DFT results

Neutral v_V (12-fold site) in TiVCSi (Pmm2, no. 25) (32-atom cell, from the pure elements) was studied in HSE06 (remark: doubtful: it includes the strain energy of another functional's geometry), where its formation energy equals 2.87 eV.